DFT results

Task: estimate the r²SCAN+D3(BJ) result for Li2SrPbSb2 (space group P-3m1).
Answer: formation energy -0.77 eV per atom